According to r²SCAN, against HSE06's band edges, Al replacing In in triclinic ordered In0.5Ga1.5O3 (space group No. 2) has a donor ionisation energy (EC − ED) of 2.96 eV and a deepest defect transition level, from the nearer of the VBM and CBM of 0.80 eV.